{"formula": "C14H18N2OS", "sg": "P-1, #2", "xc": "r2SCAN+rVV10", "size of the S NMR quadrupolar coupling C_Q [MHz]": 36.5, "highest-frequency S NQR line [MHz]": 19.1}
{"formula": "YMgCo", "sg": "C2/m", "xc": "r²SCAN", "yttrium 4d occupation number per atom": 2.3, "normalized first moment of the occupied Y 4d projected density of states about E_F [eV]": -1.55, "cobalt 3d occupation number per atom": 7.9, "normalized first moment of the occupied Co 3d projected density of states about E_F [eV]": -2.17}
{"formula": "Cs2MnS2", "sg": "Ibam", "xc": "r2SCAN+rVV10", "shear elastic modulus [GPa]": 6.4, "tensile modulus [GPa]": 17.7, "negative ratio of transverse to axial strain": 0.38, "mass per unit volume [g/cc]": 4.01, "inverse volume compressibility [GPa]": 25.2, "elastic anisotropy index Aᵁ": 12}
{"formula": "scandium zirconium gallium oxide (Sc2ZrGaO)", "sg": "P4/mmm, #123", "xc": "r²SCAN", "electric field gradient V_zz at O [×10²¹ V/m²]": 2.12, "η_Q(O)": 0.00, "size of the O NMR quadrupolar coupling C_Q [MHz]": 1.31, "highest-frequency O NQR line [MHz]": 0.393}
{"formula": "CaAl3(BO3)4", "sg": "R32, #155", "xc": "r²SCAN", "magnetization M [μB/atom]": 0.05}
{"formula": "lanthanum europium aluminum oxide (LaEuAl2O6)", "sg": "Imm2, #44", "xc": "r²SCAN", "minimum aluminum–oxygen bond distance d_min [Å]": 1.89, "minimum europium–oxygen bond distance d_min [Å]": 2.38, "minimum lanthanum–oxygen bond distance d_min [Å]": 2.42}
{"formula": "gadolinium ruthenium boride (GdRu4B4)", "sg": "I41/acd, #142", "xc": "r²SCAN", "electric field gradient V_zz at Gd [×10²¹ V/m²]": -5.87, "η_Q(Gd)": 0.29, "size of the Gd NMR quadrupolar coupling C_Q [MHz]": 180, "highest-frequency Gd NQR line [MHz]": 91.4, "electric field gradient V_zz at Ru [×10²¹ V/m²]": -5.66, "η_Q(Ru)": 0.82}
{"formula": "La3Mn2Sn7", "sg": "Cmmm", "case": "119Sn Mössbauer spectrum", "xc": "r²SCAN", "average isomer shift relative to CaSnO3 or SnO2 [mm/s]": 2.11}